Simulation summary

## Nb2B(321) surface [I4/mcm]
DFT-r2SCAN results
surface energy σ: 3.00 J m-2